Crystal; System; Functional; top filled electronic level, measured from the vacuum level on the side where the atom sits [eV]; LUMO energy relative to the vacuum level on the atom's side [eV]
In adatom on a free-standing 1H-MoS2 monolayer with a single top-side S vacancy, biaxially stretched by 2%; where it lands from above, in a periodic sheet of 80 atoms; HSE06+rVV10 on r2SCAN+rVV10 geometries; -5.87; -4.70
one Ta atom on free-standing pristine monolayer 1H-WSe2, at 4% biaxial tension; where it lands, in a periodic sheet of 81 atoms; r2SCAN+rVV10; -4.45; -4.22
Cs/GaS monolayer with one upper-face S monovacancy (one Cs atom, no substrate); where it lands from above, in a periodic sheet of 63 atoms; HSE06+rVV10 on r2SCAN+rVV10 geometries; -3.87; -2.99
one Cd atom on free-standing monolayer 1H-WS2 with two neighbouring empty S columns; where it lands, in a periodic sheet of 77 atoms; r2SCAN+rVV10; -5.20; -4.57